Q: What does r2SCAN meta-GGA give for chlorine at the asymmetric Σ75 (3 -4 0)/(2 -11 10) grain boundary with 52.2° misorientation in body-centered cubic molybdenum (putative ground state, 1.34 solutes/nm²) (remark: not checked against measurements; the solute changed the boundary's structure; a lower structure may exist)?
A: The Ē_seg per solute atom from the most stable bulk Mo site, negative if bound is -2.98 eV.